DFT results

Q: What does HISS give for Sr2AuAg (P4/mmm)?
A: The wavenumber of the lowest-lying optical phonon at the Brillouin zone centre (negative if imaginary) is 52.25 1/cm.

Q: What does PBEsol give for MgZn4Se3Te2 (Cm) (+1% biaxial strain in the (001) plane)?
A: The wavenumber of the lowest-lying optical phonon at the Brillouin zone centre (negative if imaginary) is 47.53 1/cm.

Task: estimate the PBEsol result for La₂PdZnAs₂O₂ (P-4m2) ((110) biaxial strain, ε_∥ = +2.4%, ε_⊥ = 0).
Answer: wavenumber of the lowest-lying optical phonon at the Brillouin zone centre (negative if imaginary) 44.78 1/cm

Q: What does PBEsol give for Sc₆CuAuIn₄ (I4/mmm) ((001) plane strained biaxially by +3%)?
A: The wavenumber of the lowest-lying optical phonon at the Brillouin zone centre (negative if imaginary) is -42.95 1/cm.

Q: What does SG4 give for Ta3W2Mo (P4/mmm)?
A: The wavenumber of the lowest-lying optical phonon at the Brillouin zone centre (negative if imaginary) is 70.21 1/cm.

Q: What does MACE-MPA-0 (machine-learned potential) give for Na2BaPtO4 (I-4m2)?
A: The wavenumber of the lowest-lying optical phonon at the Brillouin zone centre (negative if imaginary) is -57.75 1/cm.

Q: What does r2SCAN give for KHg₂InSe₄ (I222) (+4.5% [100]/[010] shear strain)?
A: The wavenumber of the lowest-lying optical phonon at the Brillouin zone centre (negative if imaginary) is 34.89 1/cm, the average electronic part of the relative permittivity is 5.804 and the long-wavelength index of refraction (isotropic average) is 2.409.

Task: estimate the PET-MAD-S 1.6 (machine-learned potential) result for D019 MoIr₃ ((11-20) plane strained biaxially by +1.2%).
Answer: wavenumber of the lowest-lying optical phonon at the Brillouin zone centre (negative if imaginary) 87.05 1/cm

Q: What does PBEsol give for NaLiAgP (F-43m)?
A: The wavenumber of the lowest-lying optical phonon at the Brillouin zone centre (negative if imaginary) is 116.2 1/cm.

Q: What does PBEsol give for RbIrS₂ (R3m) (same cell size and shape as CsIrS₂)?
A: The wavenumber of the lowest-lying optical phonon at the Brillouin zone centre (negative if imaginary) is 65.77 1/cm.

Q: What does PBEsol give for CsSnGaF₆ (P1)?
A: The wavenumber of the lowest-lying optical phonon at the Brillouin zone centre (negative if imaginary) is 44.27 1/cm, the average electronic part of the relative permittivity is 2.509 and the long-wavelength index of refraction (isotropic average) is 1.584.

Q: What does HSE06 give for VMnIn₂ (F-43m)?
A: The wavenumber of the lowest-lying optical phonon at the Brillouin zone centre (negative if imaginary) is 91.62 1/cm.